{"compound": "SnPb5Si4Ge2", "space_group": "Cm, No. 8", "method": "vdW-DF2", "remark": "doubtful: it includes the strain energy of another functional's geometry", "formation enthalpy [eV atom⁻¹]": 0.3}
{"compound": "Li2BeSi", "space_group": "F-43m", "method": "SCAN", "formation enthalpy [eV atom⁻¹]": -0.2}
{"compound": "Ta4Pd5Au", "space_group": "Cmmm, No. 65", "method": "r2SCAN+rVV10", "formation enthalpy [eV atom⁻¹]": -0.3}
{"compound": "ZrAgZnIn", "space_group": "P4mm, No. 99", "method": "HSE06", "formation enthalpy [eV atom⁻¹]": -0.2}
{"compound": "YNi4Si", "space_group": "Cmmm, No. 65", "method": "r2SCAN+rVV10", "formation enthalpy [eV atom⁻¹]": -0.6}
{"compound": "BaSr3O3", "space_group": "R3m, No. 160", "method": "r2SCAN", "formation enthalpy [eV atom⁻¹]": -2.3}
{"compound": "CsMgInBr2Cl4", "space_group": "C2, No. 5", "method": "PBEsol", "formation enthalpy [eV atom⁻¹]": -1.6}
{"compound": "RbLi2ScAs2", "space_group": "P-3m1, No. 164", "method": "r2SCAN", "formation enthalpy [eV atom⁻¹]": -1.0}
{"compound": "BaPtGaSn2", "space_group": "I4mm, No. 107", "method": "HSE06", "formation enthalpy [eV atom⁻¹]": -0.8}
{"compound": "Nb10AgAu", "space_group": "C2/m, No. 12", "method": "MACE-MPA-0 (machine-learned potential)", "formation enthalpy [eV atom⁻¹]": 0.0}
{"compound": "La3YBi4", "space_group": "Cmmm, No. 65", "method": "r2SCAN+rVV10", "remark": "doubtful: it includes the strain energy of another functional's geometry", "formation enthalpy [eV atom⁻¹]": -1.2}
{"compound": "SrMg2Pd", "space_group": "R3m, No. 160", "method": "HSE06", "remark": "doubtful: it includes the strain energy of another functional's geometry", "formation enthalpy [eV atom⁻¹]": -0.4}